## 4H-SiC, complex formed by scandium on the silicon site and beryllium on the silicon site, 4H polytype, charge 0, spin 1/2, on the quasi-cubic site of Si and the quasi-cubic site of Si, about C1 symmetry, nucleus: Sc with 5 C at 2.12 to 2.91 Å, part of the defect, 3.79 Å from the atom with the most spin
DD-PBE0 on HSE06 geometries results
remark: not checked against measurements; the sign means little, as η is near 1
quadrupole coupling eQVzz/h of ⁴⁵Sc: -6.90 MHz